Calculated properties

Within r²SCAN, Sc3Ir2Sn3 [P-62m] is found to have a ΔEf of -0.82 eV atom⁻¹.
Sc2In2BN5 [R3m] was studied in r²SCAN, where its ΔEf equals -0.43 eV atom⁻¹.